Q: What does r2SCAN+SOC give for a (101̄0) slab of Ga₅PtSc₃ (P6̄2m) (film 22.9 angstroms in thickness)?
A: The vacuum work function is 3.80 eV.

Q: What does DFT (r2SCAN) give for a (100) slab of SnZr₂ (Pnma) (film 8.9 angstroms in thickness)?
A: The vacuum work function is 3.63 eV.